rutile SnO₂ (P4₂/mnm, no. 136), Sn-site Cr (Cr_Sn), q = 0, S = 1, near-D2h (mmm) point group by DD-PBE0 on HSE06 geometries => sum of Cr atomic spin populations 2.04 electrons, sum of O atomic spin populations -0.07 electrons, sum of Sn atomic spin populations 0.03 electrons
monoclinic ZrO₂ (P2₁/c, no. 14), Zr-site Cr (Cr_Zr), q = +1, S = 1/2, approximately C1 symmetry by HSE06 => sum of Cr atomic spin populations 1.19 electrons, sum of O atomic spin populations -0.20 electrons, sum of Zr atomic spin populations 0.02 electrons
zinc-blende GaP (F-43m), Cr on Ga's site, charge -2, spin 5/2, about Td symmetry by PBEsol on HSE06 geometries => sum of Cr atomic spin populations 3.90 electrons, sum of Ga atomic spin populations 0.52 electrons, sum of P atomic spin populations 0.58 electrons